DFT results

HLE17 gives Co1 Mn4 Ta5 (P4/mmm) a calculated band gap of 0.00 eV.